Formula  Space group  System  Theory  Remark  E_f [eV]
tetragonal MgRh2NiC  P4/mmm, #123  V_Rh^{0}, 30 atoms per supercell, pure elements as reference  optB88-vdW  doubtful: it includes the strain energy of another functional's geometry  1.0